| Compound | Symmetry | Case | Functional | Bader charge on Cd for defect charge state q = 0 [e] | Bader charge on Cd for defect charge state q = -1 [e] |
|---|---|---|---|---|---|
| ordered Ga0.75Al0.25P | P-43m | Cd at the Al position (Cd_Al), ordered phase of the alloy | r²SCAN | 0.59 | 0.58 |